HSE06, with r2SCAN's spin-orbit correction run on Zn₆Ge₅SiAs₁₂ (#5) finished: theoretical band gap in the photodiode = 1.12 eV
HSE06, with r2SCAN's spin-orbit correction run on spinel CdGa2O4 (Fd-3m), wavelength: 266, thickness: 1200, diameter: 40, bias: 3, gap: HSE06, bands: semilocal finished: theoretical band gap in the photodiode = 3.40 eV
HSE06, with r2SCAN's spin-orbit correction run on Bi₁₂SnO₂₀ (#197) finished: theoretical band gap in the photodiode = 3.33 eV
HSE06, without spin-orbit coupling run on MgAl₂S₄ (#82), wavelength: 248, thickness: 2000, diameter: 50, bias: 3, gap: HSE06, bands: semilocal finished: theoretical band gap in the photodiode = 4.44 eV
HSE06, with r2SCAN's spin-orbit correction run on CaSnN₂ (#166), wavelength: 355, thickness: 2000, diameter: 50, bias: 3, gap: HSE06, bands: semilocal finished: theoretical band gap in the photodiode = 2.85 eV
HSE06, with r2SCAN's spin-orbit correction run on InGaSe₃ (#9), wavelength: 470, thickness: 400, diameter: 20, bias: 0.8, gap: HSE06, bands: semilocal finished: theoretical band gap in the photodiode = 1.75 eV
HSE06, with r2SCAN's spin-orbit correction run on ZnGaAlO₄ (#74), wavelength: 213, thickness: 1000, diameter: 30, bias: 2, gap: HSE06, bands: semilocal finished: theoretical band gap in the photodiode = 5.08 eV
HSE06, with r2SCAN's spin-orbit correction run on HgZnBr4 (R-3m), wavelength: 355, thickness: 2000, diameter: 50, bias: 3, gap: HSE06, bands: semilocal finished: theoretical band gap in the photodiode = 2.96 eV
HSE06, with r2SCAN's spin-orbit correction run on CaCd(CN2)2 (R-3m), wavelength: 248, thickness: 2000, diameter: 50, bias: 3, gap: HSE06, bands: semilocal finished: theoretical band gap in the photodiode = 4.14 eV
HSE06, with r2SCAN's spin-orbit correction run on InS (#58) finished: theoretical band gap in the photodiode = 2.53 eV
HSE06, with r2SCAN's spin-orbit correction run on Tl4Ge8S3 (P-3m1), wavelength: 850, thickness: 1500, diameter: 20, bias: 2, gap: HSE06, bands: hse06 finished: theoretical band gap in the photodiode = 0.58 eV
HSE06, with r2SCAN's spin-orbit correction run on In₂Al₃BiSb₄ (#160), wavelength: 980, thickness: 1000, diameter: 20, bias: 1, gap: HSE06, bands: hse06 finished: theoretical band gap in the photodiode = 0.73 eV
HSE06, with r2SCAN's spin-orbit correction run on Li₁₀Au₃Zn₄GaAl₂As₁₀ (#5) finished: theoretical band gap in the photodiode = 0.90 eV
HSE06, with r2SCAN's spin-orbit correction run on chalcopyrite ZnGeAs₂, wavelength: 850, thickness: 800, diameter: 10, bias: 2.8, gap: HSE06, bands: hse06 finished: theoretical band gap in the photodiode = 1.05 eV
HSE06, with r2SCAN's spin-orbit correction and a shift set by hand run on Tl₂HgS₄ (#82), wavelength: 940, thickness: 800, diameter: 10, bias: 2.8, gap: HSE06, bands: hse06, shift: -0.25 (remark: with an input set by hand) finished: theoretical band gap in the photodiode = 0.88 eV
HSE06, with r2SCAN's spin-orbit correction run on MgSnN₂ (#55), wavelength: 470, thickness: 500, diameter: 20, bias: 1.2, gap: HSE06, bands: semilocal finished: theoretical band gap in the photodiode = 2.14 eV